First-principles data

Ge6SSe3Te2 (P1), neutral Ge-on-Se antisite (site 1 of 3), 36-atom cell by hybrid DFT (HSE06) -> calculated largest gap near EF 0.203 eV, calculated highest occupied to lowest unoccupied eigenvalue gap 0.000 eV
SrWO4 (C2/c), Ta substituting for Sr, 1 in 4 by DFT (r2SCAN) -> calculated largest gap near EF 2.588 eV, calculated highest occupied to lowest unoccupied eigenvalue gap 0.000 eV
Cu6TaVTe8 (P-4m2), neutral Te vacancy (next to 3 Cu and 1 V), 32-atom cell by hybrid DFT (HSE06) -> calculated largest gap near EF 1.169 eV, calculated highest occupied to lowest unoccupied eigenvalue gap 1.169 eV
rhombohedral BeHgZn2S4 (R3m, No. 160), cadmium dopant on a zinc site (site 2 of 2), 1 out of 8 by DD-RSH-CAM -> calculated largest gap near EF 2.332 eV, calculated highest occupied to lowest unoccupied eigenvalue gap 2.332 eV